Calculations on a wurtzite Al₀.₆₇Sc₀.₃₃N(0001) thin-film capacitor with its top and bottom Mo(110) electrodes shorted together (8 cation planes thick, ordered alloy with zigzag chains of the rarer cation, bcc Mo strained to fit the film, abrupt single-domain model, with W in place of the metal of the electrode's first plane at its top interface, polarized toward the top interface) with LDA on r2SCAN+rVV10 geometries (remark: not checked against measurements) yield a shift of the electron Schottky barrier at the upper interface relative to the unmodified interface of 0.06 eV.